Calculated properties

gaseous ReCl2
functional: r2SCAN-D4//PBE0-D3(BJ)
energy of the quartet relative to the sextet: 70.8 kJ/mol